crystal; system; method; remark; result
am-InGaZnO₄; "O atom (bonded to 1 In, 1 Ga and 1 Zn; 2.93 Å from the defect) at an O vacancy (charge +2; the missing O was bonded to 2 In, 1 Ga and 1 Zn; nearest metals Zn at 2.5 Å, In at 2.5 Å, Ga at 2.7 Å, In at 2.8 Å and Zn at 3.1 Å)"; r²SCAN; "such values missed their lab check; a learned potential made the glass"; "oxygen-17 quadrupolar coupling C_Q 5.87 MHz; quadrupolar asymmetry parameter ηQ 0.43"
amorphous oxide with a metal composition of In:Ga:Zn = 2:3:1; "O atom (bonded to 1 In and 2 Ga; 2.70 Å from the defect) at an O vacancy holding one H (charge +1; as H on metal; the missing O was bonded to 2 In and 1 Ga; nearest metals Ga at 1.7 Å, In at 2.1 Å, In at 3.3 Å, In at 3.5 Å and Ga at 3.6 Å)"; HSE06 on r2SCAN geometries; "such values missed their lab check; a learned potential made the glass"; oxygen-17 quadrupolar coupling C_Q 3.18 MHz
amorphous Ga-Zn oxide (Ga:Zn = 1:1); "O atom (bonded to 4 Zn; 3.89 Å from the defect) at interstitial H (charge -1; as a hydroxyl; nearest metals Ga at 2.4 Å, Ga at 2.5 Å, Zn at 2.5 Å, Ga at 2.7 Å and Ga at 2.9 Å)"; HSE06 on r2SCAN geometries; "such values missed their lab check; a learned potential made the glass; metals trap two of the electrons, and in HSE06 such forms are almost never as stable as charge +1; includes a lasting rearrangement of the glass; the sign means little, as η is near 1"; oxygen-17 quadrupolar coupling C_Q 1.64 MHz
a-In-Ga-O (cation ratio In:Ga = 2:1); "O atom (bonded to 2 In and 1 Ga; 3.04 Å from the defect) at an O vacancy (charge 0; the missing O was bonded to 2 In and 1 Ga; nearest metals In at 1.7 Å, In at 1.7 Å, Ga at 2.6 Å, Ga at 3.1 Å and Ga at 3.3 Å)"; HSE06 on r2SCAN geometries; "such values missed their lab check; a learned potential made the glass; it may ionize in a larger cell"; oxygen-17 quadrupolar coupling C_Q 4.59 MHz
amorphous In-Ga-Zn oxide (In:Ga:Zn = 3:1:1); "O atom (bonded to 3 In and 1 Zn; 2.89 Å from the defect) at an O vacancy holding two H (charge +2; as one H on metal and a hydroxyl; the missing O was bonded to 3 In and 1 Ga; nearest metals Ga at 1.7 Å, In at 2.3 Å, In at 2.6 Å, In at 2.9 Å and In at 3.3 Å)"; r²SCAN; "such values missed their lab check; a learned potential made the glass"; "oxygen-17 quadrupolar coupling C_Q 2.12 MHz; quadrupolar asymmetry parameter ηQ 0.11"
am-Ga₂O₃; "O atom (bonded to 3 Ga; 2.62 Å from the defect) at interstitial H (charge -1; as a hydroxyl; nearest metals Ga at 2.4 Å, Ga at 2.5 Å, Ga at 2.5 Å, Ga at 2.6 Å and Ga at 2.7 Å)"; r²SCAN; "such values missed their lab check; a learned potential made the glass; metals trap two of the electrons, and in HSE06 such forms are almost never as stable as charge +1; includes a lasting rearrangement of the glass"; "oxygen-17 quadrupolar coupling C_Q 4.44 MHz; quadrupolar asymmetry parameter ηQ 0.19"
a-In-Zn-O (cation ratio In:Zn = 1:5); O atom (bonded to 1 In and 2 Zn at 1.88 to 2.09 Å), quenched sample no. 1, free of defects; LAK on r2SCAN geometries; "such values missed their lab check; a learned potential made the glass"; oxygen-17 quadrupolar coupling C_Q 3.39 MHz
amorphous In-Ga-Zn oxide (In:Ga:Zn = 3:2:1); "O atom (bonded to 3 In and 1 Zn; 3.81 Å from the defect) at an O vacancy (charge 0; the missing O was bonded to 2 In and 2 Ga; nearest metals In at 2.1 Å, In at 2.1 Å, Ga at 2.1 Å, Ga at 2.4 Å and In at 3.5 Å)"; HSE06 on r2SCAN geometries; "such values missed their lab check; a learned potential made the glass"; oxygen-17 quadrupolar coupling C_Q 3.97 MHz
a-In-Ga-O (cation ratio In:Ga = 1:1); O atom (bonded to 2 In and 1 Ga at 1.94 to 2.03 Å), quenched sample no. 3, free of defects; LAK on r2SCAN geometries; "such values missed their lab check; a learned potential made the glass"; oxygen-17 quadrupolar coupling C_Q 5.19 MHz
a-In-Zn-O (cation ratio In:Zn = 1:1); "O atom (bonded to 3 In and 1 Zn; 3.50 Å from the defect) at an O vacancy holding one H (charge +1; as H on metal; the missing O was bonded to 1 In and 3 Zn; nearest metals Zn at 1.9 Å, Zn at 2.0 Å, Zn at 2.1 Å, Zn at 2.7 Å and In at 3.0 Å)"; r²SCAN; "such values missed their lab check; a learned potential made the glass; includes a lasting rearrangement of the glass; the sign means little, as η is near 1"; "oxygen-17 quadrupolar coupling C_Q -2.72 MHz; quadrupolar asymmetry parameter ηQ 0.98"
amorphous oxide with a metal composition of In:Ga:Zn = 1:1:2; O atom (bonded to 2 In and 2 Zn at 1.98 to 2.21 Å), quenched sample no. 3, free of defects; HSE06 on r2SCAN geometries; "such values missed their lab check; a learned potential made the glass"; oxygen-17 quadrupolar coupling C_Q 2.51 MHz
a-In-Ga-O (cation ratio In:Ga = 1:5); "O atom (bonded to 3 Ga; 2.67 Å from the defect) at an O vacancy holding one H (charge +1; as H on metal; the missing O was bonded to 3 Ga; nearest metals Ga at 2.0 Å, Ga at 2.2 Å, Ga at 2.7 Å, Ga at 3.0 Å and Ga at 3.3 Å)"; LAK on r2SCAN geometries; "such values missed their lab check; a learned potential made the glass; includes a lasting rearrangement of the glass"; oxygen-17 quadrupolar coupling C_Q 4.65 MHz
amorphous In-Ga oxide (In:Ga = 1:2); "O atom (bonded to 2 Ga; to 1 In and 2 Ga without the defect; 3.16 Å from the defect) at an O vacancy holding two H (charge 0; as two H on metals; the missing O was bonded to 1 In and 2 Ga; nearest metals Ga at 1.9 Å, In at 2.4 Å, In at 3.1 Å, Ga at 3.3 Å and Ga at 3.4 Å)"; LAK on r2SCAN geometries; "such values missed their lab check; a learned potential made the glass; includes a lasting rearrangement of the glass"; oxygen-17 quadrupolar coupling C_Q -4.36 MHz
a-Ga-Zn-O (cation ratio Ga:Zn = 5:1); O atom (bonded to 3 Ga at 1.86 to 1.93 Å) (the highest in coupling of 3 such), quenched sample no. 1, free of defects; HSE06 on r2SCAN geometries; "such values missed their lab check; a learned potential made the glass"; oxygen-17 quadrupolar coupling C_Q 6.85 MHz
amorphous oxide with a metal composition of In:Ga:Zn = 1:1:4; "O atom (bonded to 1 In, 1 Ga and 1 Zn; 2.79 Å from the defect) at an O vacancy holding one H (charge +1; as H on metal; the missing O was bonded to 1 Ga and 2 Zn; nearest metals Zn at 1.9 Å, Ga at 1.9 Å, Zn at 2.3 Å, Zn at 3.5 Å and In at 3.6 Å)"; r²SCAN; "such values missed their lab check; a learned potential made the glass"; "oxygen-17 quadrupolar coupling C_Q 5.18 MHz; quadrupolar asymmetry parameter ηQ 0.60"
a-In-Ga-O (cation ratio In:Ga = 3:1); "O atom (bonded to 3 In and 1 Ga; 3.58 Å from the defect) at an O vacancy holding two H (charge +2; as one H on metal and a hydroxyl; the missing O was bonded to 1 In and 2 Ga; nearest metals Ga at 1.7 Å, Ga at 2.2 Å, In at 2.4 Å, In at 3.2 Å and Ga at 3.4 Å)"; LAK on r2SCAN geometries; "such values missed their lab check; a learned potential made the glass; includes a lasting rearrangement of the glass"; oxygen-17 quadrupolar coupling C_Q 4.59 MHz